Ca2AlBiO6(010) (P2_1/c, #14), 8.4 Å film / MACE-MPA-0+D3(BJ) (machine-learned potential) / surface energy 1.23 J/m²
MgZn2-type ScTc2(10-10), 13.5 Å film / HSE (remark: doubtful: it includes the strain energy of another functional's geometry) / surface energy 2.26 J/m²
CsY2TlSe4 (P-6m2), (11-20) surface, 6.2 Å film / r²SCAN / surface energy 0.60 J/m²
CaHfO3(10-11) (R-3, #148), 9.1 Å film / LDA (remark: doubtful: it includes the strain energy of another functional's geometry) / surface energy 1.50 J/m²
Sr2CdSb2(110) (Cmc2_1, #36), 9.1 Å film / r²SCAN / surface energy 0.77 J/m²
orthorhombic Cu2GeSe3(010), 17.5 Å film / r²SCAN / surface energy 0.32 J/m²
Y3CuGa2Al3 (P-62m), (10-10) surface, 12.0 Å film / r²SCAN / surface energy 1.36 J/m²
scheelite-type LiBiF4(001), 11.2 Å film / r²SCAN+D3(BJ)-ATM / surface energy 0.72 J/m²
MgScNi(110) (P4/mmm, #123), 6.7 Å film / HSE (remark: doubtful: it includes the strain energy of another functional's geometry) / surface energy 1.18 J/m²
BaAg4As2(001) (P4_2/mnm, #136), 10.7 Å film / r²SCAN+SOC (remark: doubtful: it includes the strain energy of another functional's geometry) / surface energy 0.72 J/m²
Pt2Ni5Ga2(110) (C2/m, #12), 13.5 Å film / MACE-MPA-0 (machine-learned potential) / surface energy 2.01 J/m²
Ru4Rh3(0001) (P6_3/m, #176), 8.5 Å film / HSE (remark: doubtful: it includes the strain energy of another functional's geometry) / surface energy 2.67 J/m²
SrAgAl2Si(100) (Imm2, #44), 6.3 Å film / r²SCAN+SOC / surface energy 1.09 J/m²
KMgSbCl6(11-20) (P312, #149), 6.7 Å film / PET-OMAD-S+D3(BJ) (machine-learned potential) / surface energy 0.28 J/m²
Nb5Mo4Cu(101) (P4/mmm, #123), 9.4 Å film / r²SCAN / surface energy 3.05 J/m²
TaFe(110) (Pm-3m, #221), 6.4 Å film / HISS (remark: doubtful: it includes the strain energy of another functional's geometry) / surface energy 2.76 J/m²